Calculated properties

GW (G0W0 from r²SCAN) predicts that a neutral O vacancy (site 7 of 8) in HfTi2GeO8 (space group Pm) (24-atom cell) has a calculated width of the largest electronic gap close to E$_{F}$ of 2.925 eV and a calculated energy separation between the highest filled and lowest empty states of 2.355 eV.
r²SCAN+rVV10 gives CrIr$_{5}$(110) (space group P4/mmm) (7.6 Å film) a net magnetic moment μ of 0.3 μ_B/atom.